Compound; Space group; System; Method; Remark; Result
bixbyite In2O3; Ia-3; Hg on In's site, on the In site with 6 O neighbours at a mean 2.19 Å, net spin 1 μB at charge 0 and 0 μB at charge -1; DD-r²SCAN; such barriers missed their lab check, and real ones can be far lower; "classical electron-capture energy barrier from the crossing of the configuration-coordinate curves, initial charge 0 0.09 eV; Marcus activation energy for electron capture by the defect in charge state 0 0.13 eV"
the gas-phase reaction Zn(C2H5)2 → ZnH(C2H5) + C2H4; -; -; transition-state theory on CCSD(T)//PBE0-D3(BJ) with Lindemann falloff; the same calculation in ωB97M-V missed its lab check on main-group rates; log10 k (s⁻¹) at 300 °C in 100 Pa N2 -4.7
amorphous oxide of In and Zn in the atomic ratio 1:2; -; "Zn atom (bonded to 4 O; to 5 O without the defect; 3.47 Å from the defect) at interstitial H (charge -1; as a hydroxyl; nearest metals Zn at 2.2 Å, Zn at 2.2 Å, Zn at 2.6 Å, In at 2.7 Å and In at 2.9 Å)"; LAK on r²SCAN geometries; "such values missed their lab check; a learned potential made the glass; it may ionize in a larger cell; metals trap two of the electrons, and in HSE06 such forms are almost never as stable as charge +1"; ⁶⁷Zn quadrupole coupling C_Q (eQV_zz/h) 15.4 MHz
reaction HfHCpCl* → HfH(Cp)* + Cl* on Hf/N-terminated HfN(100); -; -; harmonic transition-state theory on r²SCAN+rVV10//rev-vdW-DF2; the same calculation in rev-vdW-DF2 missed its lab check on barriers; "log10(k_f/s⁻¹) at 200 °C 3.4; log10(k_f/s⁻¹) at 300 °C 5.0; log10(k_f/s⁻¹) at 400 °C 6.1; 300 °C reverse rate constant per site at unit coverages, log10(k/s⁻¹) 8.1"
bare Nb(110); -; ordered monolayer of the carboxylic acid C19H38O2 (R-COOH → RCOO* + ½ H2, R = octadecyl), 4.34 molecules per nm², 1 per cell; rev-vdW-DF2; a carboxylate has bent over, and binds through its carbon too; "n(gauche) for the tail bonds 0 per cell; average number of bonds anchoring the adsorbate to the surface 9 per molecule; mean molecule–substrate oxygen–niobium bond distance 2.30 Å; mean molecule–substrate carbon–niobium bond distance 2.50 Å"
W; Im-3m; Re on W's site at the ⟨100⟩ edge dislocation, Burgers vector ⟨100⟩, line along ⟨011⟩, glide plane (011), one defect per 8.9 Å of line; RPBE on PBEsol geometries; the same calculation in r2SCAN missed its lab check; binding energy to the dislocation (positive = attractive) 0.76 eV
partially F-terminated AlN(0001) (three F to every four top Al atoms); -; "C atom (bonded to 3 H and In; C-In 2.14 Å) of intact adsorbed InMe3, adsorbed at an areal density of 1.00/nm²"; HSE06 ΔSCF on r²SCAN+rVV10 geometries; "its lab check passed, but had no case like this; the slab has an unscreened polarization field; partly dissociated, with a bond stretched by over 18%; the slab's own field lowers the top's lines by roughly 0.55 eV against the substrate's; at best metastable, as a reacted form is lower; a bond of the surface opens"; C 1s core ionization energy (relative to the vacuum level of the surface with no adsorbate, calibrated using one experimental peak) 290.90 eV
[TeOF(OH)2]⁻(aq); -; seesaw geometry, singlet state; B3LYP-D4/C-PCM with no outer waters; -; "distance from the most positive H to its bonded O atom 0.974 Å; zero-point vibrational energy 77.1 kJ/mol; CN_Te 4"
Ga1 N1; P6_3mc; cleavage fracture on a (10-10) plane decorated with Al_Ga substitutional defects, wurtzite phase, Al areal density 1.51 nm⁻², i.e. 1 per 4 in-plane primitive cells, no net charge, cleavage between atomic layers separated by 1.84 Å, mixed Ga/N termination on each side; DFT-r2SCAN; -; "rigid decohesion energy at an opening of 0.25 Å 0.495 J m-2; rigid decohesion energy at an opening of 0.45 Å 1.216 J m-2; rigid decohesion energy at an opening of 0.65 Å 1.953 J m-2; rigid decohesion energy at an opening of 0.9 Å 2.766 J m-2; rigid decohesion energy at an opening of 1.4 Å 3.859 J m-2; rigid decohesion energy at an opening of 2.2 Å 4.576 J m-2"
bare CoSi2(111), ending in a Si-Co-Si trilayer; -; ordered monolayer of the carboxylic acid C11H5F17O2 (R-COOH → RCOO* + ½ H2, R = 1H,1H,2H,2H-perfluorodecyl); optB88-vdW on rev-vdW-DF2 geometries; this kind of calculation missed its lab check; most favourable monolayer density in terms of energy per molecule (of 2.34, 2.73 and 3.28) 3.28 molecules/nm²
the first intermediate in the aqueous cleavage of the Si-N bond of Si(NHSiH3)(OH)2-NHSiH3 (a cluster model of silicon nitride) by F⁻ with NH4⁺; -; "3 further explicit waters, etchant at 1 mol/L, its parts already together, associative path; at this point: adduct"; ωB97M-V/SMD//B3LYP-D4; -; "Wiberg bond order between the central Si and the leaving N 0.75; IAO partial charge of the central Si 1.80 e; net atomic charge of the leaving N from IAO population analysis -1.18 e; Wiberg index of the Si–F bond just formed 0.38"
GeSe (amorphous); -; reaction Ge-Se + CH3OH → Ge-OCH3 + H-Se of one molecule with one Ge-Se bond, lowest identified by screening such bonds; rev-vdW-DF2 on r²SCAN+rVV10 geometries; "the same calculation in r2SCAN+rVV10 missed its lab check on reaction energies; a learned potential made the glass"; reaction energy relative to the gas-phase molecule and the pristine glass (negative = exothermic) 0.46 eV